Simulation summary

Compound, Symmetry, Case, Method, Remark, Result
In₃GaP₂Sb₂, "C2, no. 5", +3% (100) biaxial strain, HSE06, -, volume 29 Å³ per atom
MgCd2WO6, R3, -, r2SCAN, -, bulk modulus 140 GPa
cobalt gallium bismuth oxide Co₂GaBiO₆, "R3, no. 146", -, r2SCAN, not the ground state; without LO-TO splitting, highest zone-center phonon 600 cm⁻¹
Li3N, Pm-3m, -, HSE06, -, calculated smallest direct gap 2.639 eV